amorphous HfO$_{2}$ film surface with an areal OH density of 6.7/nm², tetrakis(dimethylamido)hafnium adsorbed on a full inhibitor layer of CF3C2H4SH (bound by CF3C2H4SH + OH* → C3H4SF3* + H2O; 3.3 per nm²), cell footprint 1.19 nm² by optB88-vdW//r2SCAN+rVV10 (remark: not checked against measurements; one patch of a glass that a learned potential made) -> adsorption energy of the intact molecule, negative when bound -1.07 eV
clean Ru(0001) surface, bis(N,N'-diisopropylacetamidinato)cobalt adsorbed, A = 1.57 nm², P = 10 Pa by transition-state theory on r2SCAN+rVV10 (remark: the adsorbed molecule has a nearly broken bond) -> log10 of the equilibrium fractional coverage by the intact molecule at 250 °C, ignoring reactions 0.0
pristine TiN(100), reaction [C2H5S]* + Mo(CO)6 → [C2H5S]Mo(CO)5* + CO at a full inhibitor layer of ethanethiol (bound by EtSH → C2H5S* + ½ H2; 5.0 per nm²), less one molecule per cell,, A = 1.78 nm², P = 10 Pa by transition-state theory on r2SCAN+rVV10 (remark: not checked against measurements; other bonds change too; with estimated vibrations) -> log10 of net reaction events per site per second at 150 °C, disregarding competing reactions -6.0, log10 of net reaction events per site per second at 250 °C, disregarding competing reactions -5.2, log10 of net reaction events per site per second at 350 °C, disregarding competing reactions -4.7
alpha-cristobalite SiO$_{2}$(101) with 4.9 surface Si-H sites/nm², bis(cyclopentadienyl)ruthenium adsorbed, cell footprint 1.63 nm² by r2SCAN+rVV10 -> nearest-neighbor distance from the molecule's H to surface Si 3.06 Å, net Bader charge of the adsorbed molecule 0.00 e
clean W(110) surface, reaction [C4H9S]* + WOCl4 → Cl* + [C4H9S]WOCl3 at a full inhibitor layer of butanethiol (bound by BuSH → C4H9S* + ½ H2; 6.1 per nm²), cell footprint 1.48 nm² by optB88-vdW//r2SCAN+rVV10 (remark: not checked against measurements) -> reaction energy with the products still adsorbed, referenced to the separated reactants 0.93 eV, net reaction energy with reactants and products at infinite separation 1.42 eV
clean Cu(111) surface, reaction HfI4 → HfI3* + I* at a full inhibitor layer of butylphosphonic acid (bound by BuPO3H2 → PC4H10O3* + ½ H2; 5.4 per nm²), cell footprint 1.48 nm² by rev-vdW-DF2//r2SCAN+rVV10 (remark: not checked against measurements; a higher saddle may lie on the way; a surface atom is drawn up, over an unknown barrier; an inhibitor lifts off the surface, over an unknown barrier; an unconfirmed saddle; includes a rearrangement of the surface; the inhibitors move aside, over an unknown barrier) -> TS energy relative to separated reactants -0.04 eV, reaction barrier from the adsorbed state 0.30 eV, ΔE$_{TS}$, inhibited minus uninhibited surface, each at its best site 1.93 eV